r2SCANh predicts that NiRb2Se4Ta (#70) has a calculated least direct gap of 1.97 eV, a calculated band gap with spin-orbit coupling of 1.96 eV, a density of 4.80 g/cm³ and an energy above competing phases of -14 meV/atom. r2SCAN gives the (20-21) surface of TiTa2AlC2 (P63/mmc) a surface energy of 2.4 J/m².